Sr₅N₂Se₂ in C2/m, under an applied pressure of 6 GPa; DFT-PBEsol; hole mass (harmonic mean over directions): 0.871 m_e
C20H14N4 in P-1; vdW-DF2 (remark: doubtful); hole mass (harmonic mean over directions): 2.591 m_e